DFT results

With LAK on r²SCAN geometries, we obtain for a metal with a share of the trapped electrons at an O vacancy holding one H (charge -1; with two electrons trapped on metals) in amorphous indium gallium zinc oxide with an atomic ratio of In:Ga:Zn = 2:1:1 (remark: such values missed their lab check, which had only other elements; a learned potential made the glass; most sites may ionize in a larger cell; some sites aren't minima in HSE06; some sites include a lasting rearrangement of the glass; most sites are probably less stable than at charge +1) a 17-site mean of the magnitude of C_Q = eQV_zz/h for In-115 where the atom in question is In of 298 MHz, a lowest absolute value of C_Q(¹¹⁵In) across 17 sites occupied by indium of 207 MHz, a max abs(C_Q) for ¹¹⁵In over 17 sites where that atom is In of 378 MHz, a 1σ spread in the magnitude of C_Q(¹¹⁵In) across 17 In sites of 60 MHz, an average absolute ¹¹⁵In quadrupole coupling constant C_Q for the 4 sites where In is bonded to 3 O of 279 MHz and an average absolute ¹¹⁵In quadrupole coupling constant C_Q for the 10 sites where In is bonded to 4 O of 301 MHz.

Calculations on a metal with a share of the trapped electrons at interstitial H (charge -1; with two electrons trapped on metals) in amorphous indium gallium zinc oxide with an atomic ratio of In:Ga:Zn = 1:1:4 with LAK on r²SCAN geometries (remark: such values missed their lab check, which had only other elements; a learned potential made the glass; some sites may ionize in a larger cell; some sites aren't minima in HSE06; some sites include a lasting rearrangement of the glass; most sites are probably less stable than at charge +1) yield a 16-site mean of the magnitude of C_Q = eQV_zz/h for In-115 where the atom in question is In of 310 MHz, a lowest absolute value of C_Q(¹¹⁵In) across 16 sites occupied by indium of 172 MHz, a max abs(C_Q) for ¹¹⁵In over 16 sites where that atom is In of 485 MHz, a 1σ spread in the magnitude of C_Q(¹¹⁵In) across 16 In sites of 100 MHz, an average absolute ¹¹⁵In quadrupole coupling constant C_Q for the 8 sites where In is bonded to 3 O of 338 MHz and an average absolute ¹¹⁵In quadrupole coupling constant C_Q for the 7 sites where In is bonded to 4 O of 292 MHz.

With LAK on r²SCAN geometries, we obtain for the metal atom (of those within 4 Å) whose 1s level changes most at an O vacancy (charge +2) in amorphous form of InGaZnO4 (remark: such values missed their lab check, which had only other elements; a learned potential made the glass; some sites include a lasting rearrangement of the glass) a 21-site mean of the magnitude of C_Q = eQV_zz/h for In-115 where the atom in question is In of 259 MHz, a lowest absolute value of C_Q(¹¹⁵In) across 21 sites occupied by indium of 139 MHz, a max abs(C_Q) for ¹¹⁵In over 21 sites where that atom is In of 389 MHz, a 1σ spread in the magnitude of C_Q(¹¹⁵In) across 21 In sites of 83 MHz, an average absolute ¹¹⁵In quadrupole coupling constant C_Q for the 8 sites where In is bonded to 4 O of 300 MHz and an average absolute ¹¹⁵In quadrupole coupling constant C_Q for the 13 sites where In is bonded to 5 O of 233 MHz.

Calculations on a metal with a share of the trapped electrons at an O vacancy holding one H (charge -1; with two electrons trapped on metals) in In-Ga-O in the amorphous phase (In:Ga at. ratio 1:1) with HSE06 on r²SCAN geometries (remark: such values missed their lab check, which had only other elements; a learned potential made the glass; some sites may ionize in a larger cell; most sites are probably less stable than at charge +1) yield a 13-site mean of the magnitude of C_Q = eQV_zz/h for In-115 where the atom in question is In of 305 MHz, a lowest absolute value of C_Q(¹¹⁵In) across 13 sites occupied by indium of 135 MHz, a max abs(C_Q) for ¹¹⁵In over 13 sites where that atom is In of 532 MHz, a 1σ spread in the magnitude of C_Q(¹¹⁵In) across 13 In sites of 117 MHz, an average absolute ¹¹⁵In quadrupole coupling constant C_Q for the 4 sites where In is bonded to 4 O of 281 MHz and an average absolute ¹¹⁵In quadrupole coupling constant C_Q for the 4 sites where In is bonded to 5 O of 206 MHz.

Calculations on the nearest metal to an H on metal at interstitial H (charge -1) in amorphous indium gallium zinc oxide with an atomic ratio of In:Ga:Zn = 5:1:6 with HSE06 on r²SCAN geometries (remark: such values missed their lab check, which had only other elements; a learned potential made the glass; some sites include a lasting rearrangement of the glass; most sites probably have a lower form) yield a 6-site mean of the magnitude of C_Q = eQV_zz/h for In-115 where the atom in question is In of 209 MHz, a lowest absolute value of C_Q(¹¹⁵In) across 6 sites occupied by indium of 172 MHz, a max abs(C_Q) for ¹¹⁵In over 6 sites where that atom is In of 261 MHz and a 1σ spread in the magnitude of C_Q(¹¹⁵In) across 6 In sites of 37 MHz.

Calculations on the metal atom (of those within 4 Å) whose 1s level changes most at an O vacancy (charge +2) in amorphous indium gallium zinc oxide with an atomic ratio of In:Ga:Zn = 3:1:1 with LAK on r²SCAN geometries (remark: such values missed their lab check, which had only other elements; a learned potential made the glass; some sites aren't minima in HSE06; some sites include a lasting rearrangement of the glass) yield a 10-site mean of the magnitude of C_Q = eQV_zz/h for In-115 where the atom in question is In of 296 MHz, a lowest absolute value of C_Q(¹¹⁵In) across 10 sites occupied by indium of 115 MHz, a max abs(C_Q) for ¹¹⁵In over 10 sites where that atom is In of 634 MHz, a 1σ spread in the magnitude of C_Q(¹¹⁵In) across 10 In sites of 144 MHz, an average absolute ¹¹⁵In quadrupole coupling constant C_Q for the 3 sites where In is bonded to 4 O of 402 MHz and an average absolute ¹¹⁵In quadrupole coupling constant C_Q for the 7 sites where In is bonded to 5 O of 250 MHz.

Calculations on a metal with a share of the trapped electrons at interstitial H (charge -1; with two electrons trapped on metals) in amorphous In-Ga-Zn oxide (In:Ga:Zn = 2:2:1) with r²SCAN (remark: such values missed their lab check, which had only other elements; a learned potential made the glass; some sites may ionize in a larger cell; some sites aren't minima in HSE06; some sites include a lasting rearrangement of the glass; most sites are probably less stable than at charge +1) yield an average absolute ¹¹⁵In quadrupole coupling constant C_Q for the 11 sites where In is bonded to 5 O of 219 MHz.

Calculations on the nearest metal to an H on metal at an O vacancy holding one H (charge +1) in amorphous In-Zn oxide (In:Zn = 1:1) with LAK on r²SCAN geometries (remark: such values missed their lab check, which had only other elements; a learned potential made the glass; some sites include a lasting rearrangement of the glass) yield a 6-site mean of the magnitude of C_Q = eQV_zz/h for In-115 where the atom in question is In of 214 MHz, a lowest absolute value of C_Q(¹¹⁵In) across 6 sites occupied by indium of 159 MHz, a max abs(C_Q) for ¹¹⁵In over 6 sites where that atom is In of 256 MHz and a 1σ spread in the magnitude of C_Q(¹¹⁵In) across 6 In sites of 38 MHz.